Task: estimate the r2SCAN meta-GGA result for an In atom (bonded to 6 O; 3.82 Å from the defect) at interstitial H (charge -1; as a hydroxyl; nearest metals Zn at 2.4 Å, Ga at 2.6 Å, In at 2.7 Å, In at 2.8 Å and Ga at 3.0 Å) in amorphous In-Ga-Zn-O (In:Ga:Zn = 2:3:1) (remark: such values missed their lab check, which had only other elements; a learned potential made the glass; it may ionize in a larger cell; metals trap two of the electrons, and in HSE06 such forms are almost never as stable as charge +1).
Answer: quadrupole coupling C_Q of ¹¹⁵In -85 MHz and field-gradient asymmetry η 0.88